Computed values

HfZr4N6 (Cmcm), dilute H solute
functional: DFT (r2SCAN)
enthalpy of solution of H substituting for N: 1.31 eV
enthalpy of solution of H substituting for N at the solubility limit: 1.44 eV
ΔV per H-for-N substitution: 0.4 Å^3

epsilon-tantalum mononitride (P-62m), H in dilute solid solution
functional: DFT (r2SCAN)
enthalpy of solution of H substituting for N: 1.64 eV
enthalpy of solution of H substituting for N at the solubility limit: 1.68 eV
ΔV per H-for-N substitution: -0.8 Å^3

Hf₂BN (Cmcm), H in dilute solid solution
functional: DFT (r2SCAN)
enthalpy of solution of H substituting for N: -0.59 eV
enthalpy of solution of H substituting for N at the solubility limit: 0.32 eV
ΔV per H-for-N substitution: 0.3 Å^3

MgTa2N3 (P63/mcm), dilute H solute
functional: DFT (LDA)
enthalpy of solution of H substituting for N: 1.34 eV
enthalpy of solution of H substituting for N at the solubility limit: 1.80 eV
ΔV per H-for-N substitution: 0.9 Å^3